Calculated properties

| crystal | space group | theory | result |
|---|---|---|---|
| Ca3Rh2Ge7 | Cmmm | DFT-r2SCAN | volume 19.9 Å³ per atom |
| MoUO₄ | Cmmm, No. 65 | r²SCAN+U shifted to the HSE06 gap | refractive index at long wavelengths 2.32; electronic permittivity 5.36; refractive index at 589 nm 2.46; birefringence at long wavelengths 0.125; birefringence at 589 nm 0.135; onset of direct absorption at 1 per μm 1.91 eV |
| Rb3TlTe2O8 | P-3m1 | DFT-r2SCAN | formation energy -1.35 eV per atom |
| Cs₃SbS₄·H₂O | P2₁/c, No. 14 | r²SCAN+rVV10 | formation energy -1.12 eV per atom |
| LiBe2AlTe4 | I-42m | r²SCAN+rVV10 | energy above hull 41 meV/atom; cohesive energy 3.50 eV/atom; density 4.57 g/cm³; formation energy with spin-orbit coupling -0.593 eV/atom |
| TaK₂CsO₄ | I-42m, No. 121 | DFT-r2SCAN | distance to the next valence band 0.00 eV |
| PdMgTe | Pnma, No. 62 | DFT-r2SCAN | states at the Fermi level per eV per atom of its element (Pd 4d) 0.015; states at the Fermi level per eV per atom of its element (Te 5s) 0.004; states at the Fermi level per eV per atom of its element (Te 5p) 0.034 |
| Hf₂Se₃ | C2/m, No. 12 | DFT-r2SCAN | mean Bader basin volume (Hf) 13.9 Å³; mean Bader basin volume (Se) 28.2 Å³ |
| Sr2ScAsO6 | Fm-3m | DFT-r2SCAN | energy above hull 28 meV/atom; cohesive energy 5.64 eV/atom; density 5.45 g/cm³ |
| Sc₃MnAg₃Se₈ | R-3m, No. 166 | DFT-HSE06 | theoretical band gap 0.15 eV |
| Y2AlSi | Amm2 | DFT-r2SCAN | shear modulus 56.9 GPa; Young's modulus 138 GPa; Poisson ratio 0.21; density 4.12 g/cm³; hydrostatic bulk modulus 78.6 GPa; universal anisotropy index 0.37 |
| ordered Hf₀.₅Zr₀.₅Ru | P4/mmm, No. 123 | DFT-r2SCAN | plasma frequency 4.50 eV; rms Fermi velocity 8.10 ×10⁵ m/s; resistivity times mean free path 20.0 ×10⁻¹⁶ Ω m²; lowest plasma frequency 4.47 eV; highest plasma frequency 4.57 eV; resistivity times mean free path along best axis 19.6 ×10⁻¹⁶ Ω m² |